MnPd₅Pt₂ [Pbam] by r²SCAN => electrons per atom (filled shells, Mn 3d) 5.4, band centre from the Fermi level (filled shells, Mn 3d) -2.85 eV, electrons per atom (filled shells, Pd 4d) 9.3, band centre from the Fermi level (filled shells, Pd 4d) -2.70 eV, electrons per atom (filled shells, Pt 5d) 9.0, band centre from the Fermi level (filled shells, Pt 5d) -2.97 eV
Rb₃Ce₃PaTe₈ [R3̄m] by HSE06 => theoretical least direct gap 2.17 eV
V₄CoIr₅ [P4/mmm] by r²SCAN => volume 13 Å³ per atom
CdVF₆ [P1̄] by r2SCAN+U => other spins edge below the valence band top 2.33 eV, other spins edge above the conduction band bottom 0.73 eV